Simulation summary

At the ωB97M-V//ωB97X-D3(BJ) level, the electron-attachment-induced cleavage of vapor-phase FeOCl into neutral FeO and the atomic chlorine anion (remark: not checked against measurements; the double hybrid and the other functionals disagree; a ground state's spin is unsure) shows a thermochemical threshold energy at 0 K of 0.36 eV. At the PBE0-D3(BJ)//ωB97X-D3(BJ) level, the gas-phase dissociation InCl2(OMe) → InCl2 + OCH3 (remark: not checked against measurements) shows a bond dissociation energy at 0 K of 2.64 eV.